DFT results

r2SCAN+U predicts that Mn$_{2}$O$_{6}$Te (P2$_{1}$/c, #14) has a magnetic moment per atom of 0.9 Bohr magnetons per atom.